Compound, System, Functional, Remark, Result
O vacancy near the amorphous La2O3/amorphous SiO2 interface, "1.2 Å into the amorphous SiO2 from interface 1, total charge 0, reaction: Si-Si + a free H atom → Si• + H-Si, or a bridge of H", HISS, one path at one site in one model; not checked against measurements, activation barrier in the forward direction 0.07 eV; ETS − EFS 1.34 eV; reaction energy ΔEr (EFS − EIS) -1.28 eV
an O vacancy near the interface of SiO2 on Si(001) (model 3), "0.9 Å into the Si from interface 1, total charge 0, reaction: Si-Si + H2 → Si-H + H-Si", RPBE, one path at one site in one model; not checked against measurements, activation barrier in the forward direction 1.54 eV; ETS − EFS 1.76 eV; reaction energy ΔEr (EFS − EIS) -0.23 eV
O3≡Ge• dangling bond near the GeO2/Ge(001) interface, "3.7 Å into the amorphous GeO2 from interface 2, total charge 0, reaction: Ge-H + NH3 → Ge-NH2 + H2", HSE, one path at one site in one model; the bonds that change differ from those named; not checked against measurements, activation barrier in the forward direction 1.28 eV
an O vacancy near the interface of amorphous SiO2 on β-Ga2O3(-201), "1.7 Å into the β-Ga2O3 from interface 1, total charge 0, reaction: the O vacancy + H2 → 2 H on its cations", r²SCAN, "one path at one site in one model; the start was held apart, and is no minimum; not checked against measurements", activation barrier in the forward direction 0.81 eV; reaction energy ΔEr (EFS − EIS) -1.14 eV
a Si dangling bond (backed by two Si and one O) near the interface of Al2O3 on Si(001), "0.6 Å into the Si from interface 2, the lower (001) face of Si against Al2O3, total charge 0, reaction: Si• + HF → Si-F + H", HSE, "one path at one site in one model; the released atom ends up bonded, not free; an end point may not be fully relaxed; more than one step, with one saddle converged; the path dips below its start; not checked against measurements", activation barrier in the forward direction 1.12 eV
Si0.75Ge0.25(001)/SiO2 interface with Si0.75Ge0.25 pseudomorphically strained to Si, "Si dangling bond (backed by two Si and one Ge, a centre of the Pb family) near the interface, 0.9 Å into the Si0.75Ge0.25 from interface 1, total charge 0, reaction: Si-H + NH3 → Si-NH2 + H2", HISS, one path at one site in one model; not checked against measurements, activation barrier in the forward direction 1.54 eV; ETS − EFS 1.40 eV; reaction energy ΔEr (EFS − EIS) 0.14 eV
"threefold-coordinated Ga with a dangling bond, bonded to two As and one O, near the interface of Al2O3 on the Ga-terminated GaAs(001) surface", "0.8 Å into the GaAs from interface 1, the upper cation-terminated (001) face of GaAs against Al2O3, total charge 0, reaction: among the atoms of Ga• + HF, a step that breaks As-Ga, Al-O and F-H and forms Al-F", HISS, one path at one site in one model; a more direct path may be much lower; an end point may not be fully relaxed; not checked against measurements, activation barrier in the forward direction 0.05 eV; ETS − EFS 1.15 eV
Ga DB backed by three N atoms near the GaN(0001)/HfO2 interface, "0.7 Å into the GaN from interface 1, the Ga face, (0001), of GaN against HfO2, total charge 0, reaction: Ga-H + H2O → Ga-OH + H2", r²SCAN, one path at one site in one model; not checked against measurements, activation barrier in the forward direction 1.28 eV; ETS − EFS 1.27 eV; reaction energy ΔEr (EFS − EIS) 0.00 eV
Ga DB (As_2O back-bonded) near Al2O3/In0.5Ga0.5As(001) with cation termination, "0.5 Å into the In0.5Ga0.5As from interface 1, the upper cation-terminated (001) face of In0.5Ga0.5As against Al2O3, total charge 0, reaction: among the atoms of Ga• + HCl, a step that breaks As-In, In-O, O-Al and Cl-H and forms In-O, In-Cl, Ga-H and Al-O", r²SCAN, one path at one site in one model; a more direct path may be much lower; an end point may not be fully relaxed; the reactants have a lower arrangement; not checked against measurements, activation barrier in the forward direction 0.13 eV
Ga DB backed by three N atoms near the GaN(1-100)/SiO2 interface, "0.7 Å into the GaN from interface 2, total charge 0, reaction: Ga• + HF → Ga-F + H", HISS, "one path at one site in one model; an end point may not be fully relaxed; more than one step, with one saddle converged; not checked against measurements", activation barrier in the forward direction 1.74 eV; ETS − EFS 1.01 eV
"threefold-coordinated Ga with a dangling bond, bonded to two Sb and one O, near the interface of Al2O3 on the Ga-terminated GaSb(001) surface", "0.2 Å into the GaSb from interface 1, the upper cation-terminated (001) face of GaSb against Al2O3, total charge 0, reaction: Ga• + HF → Ga-F + H", LC-ωPBE, "one path at one site in one model; the released atom ends up bonded, not free; an end point may not be fully relaxed; more than one step, with one saddle converged; the path dips below its start; the reactants have a lower arrangement; not checked against measurements", activation barrier in the forward direction 0.52 eV
•Si≡Si_2O defect in the near-interface region of HfO2/SiO2 on (001)-oriented Si (structural model 2), "0.5 Å into the Si from interface 1, the upper (001) face of Si against SiO2, total charge 0, reaction: Si• + H2O → Si-OH + H", r²SCAN, "one path at one site in one model; the released atom ends up bonded, not free; not checked against measurements", activation barrier in the forward direction 0.38 eV; ETS − EFS 2.07 eV; reaction energy ΔEr (EFS − EIS) -1.69 eV